First-principles data

RPBE//r2SCAN+rVV10 run on Si(100)-(2×1) with mixed OH/H termination (one OH and one H on every dimer, all OH on a common side of the row) in which 3.4 OH/nm² have been swapped for F, 1.18 nm² cell (remark: r2SCAN+rVV10 missed its lab check on level shifts) finished: surface-modification-induced change in vacuum level relative to the electrostatic potential at the slab center = 1.02 eV
transition-state theory on optB88-vdW//r2SCAN+rVV10 run on amorphous HfO2 with 6.7 OH per nm², reaction [C6H5S]* + HfCl4 → Cl* + [C6H5S]HfCl3 at a full inhibitor layer of benzenethiol (bound by PhSH + OH* → C6H5S* + H2O; 4.2 per nm²), less one molecule per cell,, 1.19 nm² cell, gas at 10 Pa (remark: not checked against measurements; in the adsorbed product the ligand only bridges to the surface; one patch of a glass that a learned potential made; with estimated vibrations) finished: Arrhenius desorption energy E_des of the gaseous product, T = 250 °C = 1.10 eV, common logarithm of k_des in s⁻¹ for the volatile product at 250 °C = 9.4
transition-state theory on HSE06-D3(BJ)//r2SCAN+rVV10 run on amorphous SiO2 surface with an OH density of 4.1 nm⁻², MoCl5 adsorbed on a full inhibitor layer of butyltrihydroxysilane (bound by Si(nBu)(OH)3 + H* → SiC4H11O2* + H2O; 2.8 per nm²), less one molecule per cell,, 1.45 nm² cell (remark: not checked against measurements; one patch of a glass that a learned potential made; the slab has a lower form; with estimated vibrations) finished: Arrhenius activation energy E_a,des for desorption of the intact molecule, T = 400 °C = 1.42 eV, log10[k_des,mol (s⁻¹)] at 250 °C = 5.0, log10[k_des,mol (s⁻¹)] at 400 °C = 8.0, log10[k_des,mol (s⁻¹)] at 550 °C = 10.0
PBEsol ΔSCF on r2SCAN+rVV10 geometries run on bare CoSi2(111), ending in a Si-Co-Si trilayer, N atom (bonded to H and 2 C, and to Si of the surface) of intact adsorbed HNEt2, coverage 0.91 per nm² (remark: its lab check passed, but had no case like this) finished: N 1s core-electron binding energy (CEBE) from E_F on a scale anchored to one measured line = 400.55 eV